Simulation summary

(11-20)-oriented SrLaPt2As2 surface (P-3m1), thickness t = 6.4 Å by AM05 => work function 3.58 eV
Pd3Au4 (Immm) by MS0 (remark: doubtful: it includes the strain energy of another functional's geometry) => formation energy -0.08 eV per atom
ordered Si0.5Sn0.5 (I-4m2) by r²SCAN => density of states within about 0.4 eV of the Fermi level 0.075 states/eV per atom
(11-20)-oriented ordered Mg0.5Cd0.5S0.75Te0.25 surface (P3m1), thickness t = 6.3 Å by HSE06 => calculated smallest direct gap 2.831 eV
(10-10)-oriented RbVBr3 surface (P63/mmc), thickness t = 6.3 Å by r²SCAN => ionization energy 3.48 eV
NaRhS2 (P-3m1) by r²SCAN => volume 17.8 Å³ per atom
alpha′-Ag3In (Pm-3m), Ti substituting for In, 1 in 8 by r²SCAN+rVV10+SOC => substitution energy 0.74 eV
Sr2CeAu6Ge6 (Fmmm) by r²SCAN => formation energy -0.51 eV per atom
(10-10)-oriented C14 Laves phase BaMg2 surface, thickness t = 11.3 Å by PBEsol => surface energy 0.52 J/m²
(0001)-oriented PdAg3 surface (P63/mmc), thickness t = 11.6 Å by PBEsol => work function 4.78 eV
Sn5Ge7 (Cm), In substituting for Sn (site 2 of 5), 1 out of 10 by r²SCAN => density of states within about 0.4 eV of the Fermi level 0.143 states/eV per atom
RbAuF6 (R-3) by HSE06 => calculated widest gap near the Fermi level 4.564 eV, calculated gap between filled and empty levels 4.564 eV
TiW5AlCu (Pmm2) by HSE12s => calculated band gap 0.00 eV
(110)-oriented BaGeP2 surface (I-42d), thickness t = 20.3 Å by r²SCAN => electron affinity 2.89 eV
(010)-oriented ScBiS2 surface (C2/c), thickness t = 7.3 Å by r²SCAN+SOC => ionization energy 4.58 eV
Al8N2P4SbAs (Amm2) by PET-OMAD-S (machine-learned potential) => transverse speed of sound in a polycrystal 3.772 km/s, elastic Debye temperature 474.5 K
CdSiN2 (Pna21), (010) surface, 13.3 Å film by HISS => electron affinity 3.27 eV
CuBiHfS4 (Imma), neutral Hf-on-Bi antisite defect, 28-atom supercell, referenced to the pure elements by r²SCAN-L (remark: doubtful: it includes the strain energy of another functional's geometry) => formation energy -3.43 eV
SrMg4 (I4/m), (110) surface, 5.1 Å film by HISS => calculated band gap 0.00 eV
Sc4Pt3Ag (R-3m), neutral Pt vacancy (14-fold site), 32-atom cell by WC => density of states within about 0.4 eV of the Fermi level 0.743 states/eV per atom
zinc blende cadmium monosulfide (F-43m), Sc substituting for Cd, 1 out of 16 by r²SCAN => lattice constant a 5.897 Å, mean distance from the doped site to its 4 nearest neighbours 2.467 Å, change in volume per atom 0.984 %
(0001)-oriented Pt3Pd2Zn4 surface (P-3m1), thickness t = 8.0 Å by BLYP (remark: doubtful) => density of states within about 0.2 eV of the Fermi level 0.254 states/eV per atom
(010)-oriented Ba2SbSnP surface (P21/m), thickness t = 6.9 Å by r²SCAN => electron affinity 2.54 eV
Hf6NiGa2 (P-62m) by PET-OMat-S (machine-learned potential) => elastic constant C44 71.03 GPa, Poisson's ratio (Hill average) 0.307